Computed values

DFT-r2SCAN run on monoclinic ZrSc5N6 in C2/m, #12 finished: mass density = 4.83 g/cm3, ΔE vs. competing phases = -8 meV per atom, cohesive energy per atom = 6.72 eV/atom, N(EF) = 0.13 per eV per atom
DFT-r2SCAN run on triclinic ordered Hf0.75Zr0.25O2 in P-1, #2 finished: mass density = 9.00 g/cm3, ΔE vs. competing phases = 0 meV per atom, cohesive energy per atom = 7.75 eV/atom
DFT-r2SCAN run on rhombohedral Ga2Zn2O5 in R3m, #160 finished: mass density = 5.94 g/cm3, ΔE vs. competing phases = 89 meV per atom, cohesive energy per atom = 4.38 eV/atom
DFT-r2SCAN run on hexagonal In3Rh2Er3 in P-62m, #189 finished: mass density = 9.91 g/cm3, ΔE vs. competing phases = 30 meV per atom, N(EF) = 0.48 per eV per atom
r2SCAN+rVV10 run on monoclinic AlGaTe3 in Cc, #9 finished: mass density = 5.07 g/cm3, ΔE vs. competing phases = 2 meV per atom, cohesive energy per atom = 3.31 eV/atom
DFT-r2SCAN run on sellaite (magnesium fluoride) finished: mass density = 3.18 g/cm3, ΔE vs. competing phases = -3803 meV per atom, cohesive energy per atom = 4.99 eV/atom [experimental value: density = 3.1 g/cm³ (sellaite), cohesive energy = 336.82 kcal/mol, or 4.8686 eV per atom (single crystal, atomization enthalpy at 298.15 K)]
DFT-r2SCAN run on CdSc2Se4 in Fd-3m finished: mass density = 4.80 g/cm3, ΔE vs. competing phases = -4 meV per atom, cohesive energy per atom = 4.38 eV/atom
r2SCAN+D4 run on 1T-ZrSe2 in P-3m1 finished: mass density = 5.29 g/cm3, ΔE vs. competing phases = -134 meV per atom [experimental value: density = 5.47 g/cm³]
DFT-r2SCAN run on rhombohedral AlTa8 in R-3, #148 finished: mass density = 15.25 g/cm3, ΔE vs. competing phases = 79 meV per atom, cohesive energy per atom = 7.50 eV/atom, N(EF) = 1.24 per eV per atom
DFT-PBEsol run on rhombohedral HfSc4N4 in R-3m, #166 finished: mass density = 6.04 g/cm3, ΔE vs. competing phases = 23 meV per atom, N(EF) = 0.34 per eV per atom
DFT-r2SCAN run on trigonal TaMg32Bi15O72 in P3, #143 finished: mass density = 6.35 g/cm3, ΔE vs. competing phases = 1 meV per atom, cohesive energy per atom = 4.61 eV/atom
r2SCAN+rVV10 run on NaCl-type dysprosium bismuthide finished: mass density = 10.03 g/cm3, ΔE vs. competing phases = -264 meV per atom, N(EF) = 0.12 per eV per atom
DFT-r2SCAN run on orthorhombic CuLuS2 in Pnma, #62 finished: mass density = 6.38 g/cm3, ΔE vs. competing phases = -16 meV per atom, cohesive energy per atom = 5.09 eV/atom
r2SCAN+rVV10 run on orthorhombic carbon subsulfide (C3S2) in Cmce, #64 finished: mass density = 1.63 g/cm3, ΔE vs. competing phases = 658 meV per atom, cohesive energy per atom = 5.19 eV/atom
DFT-r2SCAN run on triclinic VCa3NaN4 in P-1, #2 finished: mass density = 3.11 g/cm3, ΔE vs. competing phases = 10 meV per atom, cohesive energy per atom = 4.61 eV/atom
DFT-r2SCAN run on rhombohedral ordered Mg0.5Zn0.5SnO3 in R3, #146 finished: mass density = 6.19 g/cm3, ΔE vs. competing phases = 37 meV per atom, cohesive energy per atom = 4.69 eV/atom
DFT-r2SCAN run on Al35WN36 in Cm finished: mass density = 3.58 g/cm3, ΔE vs. competing phases = 61 meV per atom, cohesive energy per atom = 5.79 eV/atom
DFT-r2SCAN run on YAg6Si2 in P4/mmm finished: mass density = 8.16 g/cm3, ΔE vs. competing phases = 30 meV per atom, cohesive energy per atom = 3.61 eV/atom, N(EF) = 0.30 per eV per atom
r2SCAN+U run on cubic TiMg6O8 in Fm-3m, #225 finished: mass density = 3.56 g/cm3, ΔE vs. competing phases = 33 meV per atom
DFT-r2SCAN run on orthorhombic Ni17Ca5Ge8 in Amm2, #38 finished: mass density = 6.64 g/cm3, ΔE vs. competing phases = -12 meV per atom, cohesive energy per atom = 4.44 eV/atom, N(EF) = 0.54 per eV per atom
r2SCAN+D4 run on Sb3AsTe6 in P21/m finished: mass density = 5.90 g/cm3, ΔE vs. competing phases = 39 meV per atom
DFT-r2SCAN run on MgNi3Si2 in P63/mmc finished: mass density = 5.80 g/cm3, ΔE vs. competing phases = 24 meV per atom, cohesive energy per atom = 4.64 eV/atom, N(EF) = 0.40 per eV per atom
DFT-r2SCAN run on cubic InPd6Mg in Fm-3m, #225 finished: mass density = 10.34 g/cm3, ΔE vs. competing phases = 18 meV per atom, cohesive energy per atom = 4.06 eV/atom, N(EF) = 0.88 per eV per atom
DFT-r2SCAN run on rock-salt lanthanum phosphide finished: mass density = 5.04 g/cm3, ΔE vs. competing phases = -235 meV per atom, cohesive energy per atom = 5.48 eV/atom [experimental value: density = 5.22 g/cm³, cohesive energy = 1050 kJ/mol (heats of formation)]